{"formula": "SiO2(101) (α-cristobalite, 4.9 single silanols/nm²)", "case": "band of the antisymmetric Ga-C stretch of CH3 bonded to Ga (2 modes per cell) at the reacting site after the step Hf-O-H* + GaMe3 → Hf-O-GaMe2* + CH4 (earlier: HfCl4 binds at O-H and loses Cl as HCl, then H2O replaces the grafted group's Cl with OH, releasing HCl (three times)), 1.6 nm² cell", "xc": "r2SCAN+rVV10", "remark": "such values missed their lab check in r2SCAN+rVV10; the product may have lower forms; less sure, as it couples to atoms that were held", "harmonic freq. (intensity-weighted avg.) [1/cm]": 608, "harmonic frequency with H replaced by D [1/cm]": 575}